Compound, Theory, Remark, Calculated slab band-gap energy [eV]
amorphous SiO2/largely crystalline HfO2 with an oxide layer of 50% Mo and 50% Y, r²SCAN with HSE06's opening, a learned potential made the glass, 3.356